According to r2SCAN+U, SrNiF4 in Cmc21 has a magnetic moment per atom of 0.00 μB per atom. According to DD-RSH-CAM with spin-orbit coupling, CdGaSbS in R3m has a theoretical energy by which the lowest direct gap exceeds the band gap with the DD-RSH-CAM functional of 0.00 eV. According to r2SCAN+rVV10, SmP3O9 in C222_1 (remark: 4f levels left out) has a theoretical electronic band gap of 6.27 eV. As measured, ZnSnAs2 (I-42d) has an electronic permittivity of 13 (in the basal plane). At the DFT (r2SCAN) level, chalcopyrite ZnSnAs2 in I-42d shows an electronic dielectric constant of 13.98, a lowest Γ-point optical vibrational wavenumber of 66 cm⁻¹, a highest Γ-point phonon frequency including LO–TO splitting of 248 cm⁻¹ and a mean polar phonon frequency of 229 cm⁻¹. According to DFT (r2SCAN), the (10-1) facet of Mn4Al11 in P-1 has a vacuum work function of 4.25 eV. At the DFT (r2SCAN) level, the (21-34) facet of Ho3ScO6 in R-3 (remark: 4f levels left out) shows an ionisation energy of 4.98 eV. According to r2SCAN+rVV10, the (001) facet of MgV8O20 in Pm has a surface energy γ of 0.24 J/m^2. At the DD-RSH-CAM with spin-orbit coupling level, Al3AsSe3 in Cm shows a theoretical energy by which the lowest direct gap exceeds the band gap with the DD-RSH-CAM functional of 0.00 eV.